Crystal, Functional, Remark, Result
tetragonal YSi₂(001) contact on cubic CaTe(100), r²SCAN+rVV10 with HSE06 band edges, this method failed a lab check: a barrier's change between two metals on one substrate, electron barrier height 1.35 eV; hole barrier height 0.67 eV
P-6m2 WN(10-10) on P212121 GeF2(011), r²SCAN+rVV10 with HSE06 band edges, this method failed a lab check: a barrier's change between two metals on one substrate, electron barrier height 3.18 eV; hole barrier height 1.96 eV
CaTiO₃(001) covered by Au(001), r²SCAN+rVV10 with HSE06 band edges, -, electron barrier height 0.91 eV
interface between ScSi and AlGaN₂(101̄0), r²SCAN with HSE06 band edges, this method failed its lab check, electron barrier height 1.72 eV; hole barrier height 2.47 eV